{"formula": "L12 Fe3Ga", "xc": "MACE-MPA-0 (machine-learned potential)", "wavenumber of the lowest-lying optical phonon at the Brillouin zone centre (negative if imaginary) [1/cm]": 158.7}